Compound & Functional & Remark & Thermodynamic energy threshold E$_{thr}$ at 0 K [eV] \\
\hline
gas-phase electron-impact dissociative ionization Ga(SH)$_{3}$ + e⁻ → SH⁺ + Ga(SH)$_{2}$ + 2e⁻ & r2SCAN-D4//ωB97X-D3(BJ) & not checked against measurements & 13.73 \\